DFT results

NiRhO4 (space group Cmmm, orthorhombic) by r²SCAN+U → heat of formation -0.85 eV per atom
TiTaP2 (space group P-3m1, trigonal) by DFT (r2SCAN) → ħω_p (intraband, unscreened) 4.26 eV, smallest principal Drude plasma energy ħω_p 4.07 eV, energy of the lowest plasmon mode 20.75 eV, solar absorptance α_s (opaque) 44 %, fraction of daylight transmitted by a 10-nm-thick film 24 %, spectral width of the indefinite-permittivity range 0.00 eV
Sr9Pb3N2 (space group P-3m1, trigonal) by DFT (r2SCAN) → volume magnetization μ_0M 0.023 T, electron spin polarisation at ε_F 19 %
NiSeO4 (space group Pmn2_1, orthorhombic) by r²SCAN+U → average QTAIM charge of Ni 1.44 e, average QTAIM charge of Se 2.97 e, average QTAIM charge of O -1.10 e
Pd2ZrGa (space group Pmmn, orthorhombic) by DFT (r2SCAN) → spectral reflectance R(λ) at 450 nm 48 %, spectral reflectance R(λ) at 550 nm 51 %, spectral reflectance R(λ) at 633 nm 53 %, spectral reflectance R(λ) at 650 nm 53 %
NaGdTiO4 (space group P4/nmm, tetragonal) by DFT (r2SCAN) → average gadolinium spin moment with its induced spin polarisation included 7 Bohr magnetons
MgCo2F6 (space group R3, rhombohedral) by r²SCAN+U → electron effective mass m_n* (density of states) 42 m0, effective conduction band density of states (300 K) 6.9e+21 cm⁻³, separation between the lowest conduction band and the next one of the same spin 0.46 eV, effective mass of a hole (m*_h) 47 m0, valence-band density-of-states effective mass 29 m0, N_V (300 K) 3.9e+21 cm⁻³
BaYAgO3 (space group P2_1/m, monoclinic) by r²SCAN+SOC → valence-band spin splitting 0.00 meV, valence-band spin-splitting strength α_v 0.00 eV Å, spin splitting of the conduction band 0.00 meV, conduction band spin splitting parameter α_c 0.00 eV Å
Ag5OF5 (space group C2/m, monoclinic) by hybrid DFT (HSE06) → theoretical minimum direct band gap 0.99 eV
Zr2Ir2In (space group P4/mbm, tetragonal) by DFT (r2SCAN) → 11 component of the elastic stiffness tensor in Voigt notation 226 GPa, 12 component of the elastic stiffness tensor in Voigt notation 146 GPa, 13 component of the elastic stiffness tensor in Voigt notation 131 GPa, 33 component of the elastic stiffness tensor in Voigt notation 247 GPa, 44 component of the elastic stiffness tensor in Voigt notation 73.2 GPa, 66 component of the elastic stiffness tensor in Voigt notation 67.8 GPa
In4Br7 (space group C2/c, monoclinic) by hybrid DFT (HSE06) → theoretical minimum direct band gap 2.87 eV, theoretical E_g (with SOC) 2.81 eV
MgFe2NbO6 (space group P1, triclinic) by hybrid DFT (HSE06) → theoretical minimum direct band gap 2.86 eV
MnRu5Al6 (space group Cmmm, orthorhombic) by DFT (r2SCAN) → NN Ru–Al separation 2.52 angstrom, NN Mn–Al separation 2.64 angstrom
LiAgSe (space group Fddd, orthorhombic) by hybrid DFT (HSE06) → theoretical electronic band gap 2.37 eV
LuRh3B2 (space group P6/mmm, hexagonal) by DFT (r2SCAN) → average QTAIM charge of Lu 1.72 e, average QTAIM charge of Rh -0.52 e, average QTAIM charge of B -0.08 e
HgTi(AsO4)2 (space group C2/m, monoclinic) by DFT (r2SCAN) → volume per atom 14.4 Å^3/atom